| Crystal | Space group | System | Theory | Result |
|---|---|---|---|---|
| In3GaP3Bi | Pmm2 | - | r2SCAN | V/N 26.8 Å3/atom |
| C1 Lu3 Mg1 | Pm3̄m | fixed MgY₃C cell | HSE06 | theoretical bandgap 0.00 eV |